* tetragonal MnFe6Co (space group P4/mmm), P4/mmm order with 100% unlike pairs: PET-OMat-S (machine-learned potential) configurational energy relative to the ordered P4/mmm structure containing 0% unlike pairs 6.766 meV/atom